compound; system; functional; remark; result
amorphous HfO2 with 6.7 OH per 100 Å² of surface; "reaction O-H* + Hf(NMe2)4 → O-Hf(NMe2)3* + HNMe2 (Hf(NMe2)4 = tetrakis(dimethylamido)hafnium) at a full inhibitor layer of HCOOH (bound by HCOOH + OH* → CHO2* + H2O; 6.7 per nm²), less one molecule per cell,, surface cell area 1.19 nm², p = 10 Pa"; transition-state theory on HSE06-D3(BJ)//r²SCAN+rVV10; "not checked against measurements; a lower path may exist; an unconfirmed saddle; one patch of a glass that a learned potential made; other bonds change too; the inhibitors move aside, over an unknown barrier; with estimated vibrations"; "activation energy of the reaction from the adsorbed state, from the local Arrhenius slope at 250 °C 0.28 eV; log10(k/s⁻¹) from the adsorbed state at 250 °C 10.4; log10 of the back-reaction rate constant in s⁻¹ at 250 °C 11.8; decadic logarithm of the reaction probability per incident molecule at 250 °C -2.1"
W(110) (clean surface); reaction WF6 → WF5* + F*, surface cell area 1.13 nm², p = 10 Pa; transition-state theory on rev-vdW-DF2//r²SCAN+rVV10; "this method missed its lab check on sticking probabilities; a lower, reacted state exists"; "activation energy of the reaction from the adsorbed state, from the local Arrhenius slope at 250 °C 0.08 eV; log10(k/s⁻¹) from the adsorbed state at 250 °C 11.5; log10 of the back-reaction rate constant in s⁻¹ at 250 °C -2.0; decadic logarithm of the reaction probability per incident molecule at 250 °C 0.0"
bare Cu(111); "reaction [C6H6N]* + Si2Cl6 → Cl* + [C6H6N]Si(SiCl3)Cl2 at a full inhibitor layer of aniline (bound by aniline → C6H6N* + ½ H2; 5.4 per nm²), 1.48 nm² cell, gas at 10 Pa"; transition-state theory on rev-vdW-DF2//r²SCAN+rVV10; "not checked against measurements; a higher saddle may lie on the way; a surface atom is drawn up, over an unknown barrier; an inhibitor lifts off the surface, over an unknown barrier; an unconfirmed saddle; with estimated vibrations"; "activation energy of the reaction from the adsorbed state, from the local Arrhenius slope at 400 °C 1.55 eV; log10(k/s⁻¹) from the adsorbed state at 400 °C 1.5; log10 of the back-reaction rate constant in s⁻¹ at 400 °C 1.5; decadic logarithm of the reaction probability per incident molecule at 400 °C -14.0"
TiN(111), with a full layer of NH in the places of the next N; reaction Ru(tmm)(CO)3 → Ru(tmm)(CO)2* + CO (Ru(tmm)(CO)3 = tricarbonyl(trimethylenemethane)ruthenium), 0.93 nm² cell, gas at 10 Pa; transition-state theory on r²SCAN+rVV10; this method missed its lab check on sticking probabilities; "activation energy of the reaction from the adsorbed state, from the local Arrhenius slope at 250 °C 1.68 eV; log10 of the prefactor of the reaction from the adsorbed state in s⁻¹ at 250 °C 14.2; log10(k/s⁻¹) from the adsorbed state at 250 °C -1.9; decadic logarithm of the reaction probability per incident molecule at 250 °C -15.0"